First-principles data

According to GGA-PBEsol, AgInFe2Te4 (space group #121) ((001)-plane biaxial strain: -0.75%) has a lattice constant a of 6.094 Å, a lattice parameter c of 12.36 Å, a theoretical density of 6.115 g/cc and a strain along the (001) plane normal of 1.151 %. At the PBE+U level, EuCu3Al7 (space group R-3c) shows a lattice constant a of 7.859 Å and a lattice parameter c of 20.92 Å. At the PBEsol+D3 level, GaSbP2 (space group #115) (under an applied pressure of 1.5 GPa) shows a total DOS at the Fermi energy of 0.469 states/eV per atom and an average Fermi velocity of 5.725 10⁵ m/s. According to GGA-PBEsol, CoNi3GeSi3 (space group #6) (strained +2.25% in shear between [100] and [010]) has a mean nearest-neighbour distance of 2.265 Å, a minimum first-shell distance around Si of 2.246 Å and a longest Si–X distance (X = first-shell neighbor) of 2.676 Å.